CoRuRh6 (P4/mmm, tetragonal) by r²SCAN => quadrupole coupling size (Ru) 6.10 MHz, highest NQR line (Ru) 1.83 MHz
Au4GaGe (P2/m, monoclinic) by r²SCAN => quadrupole coupling size (Ge) 46.9 MHz, highest NQR line (Ge) 7.71 MHz
NaPuCl4 (P4/mmm) by r2SCAN+U => quadrupole coupling size (Cl) 10.1 MHz, highest NQR line (Cl) 5.63 MHz
Hf6ON2 (P-31m, trigonal) by r²SCAN => quadrupole coupling size (O) 0.125 MHz, highest NQR line (O) 0.038 MHz, field gradient Vzz (N) -0.38 ×10²¹ V/m², field gradient's asymmetry (N) 0.00, quadrupole coupling size (N) 0.188 MHz, highest NQR line (N) 0.141 MHz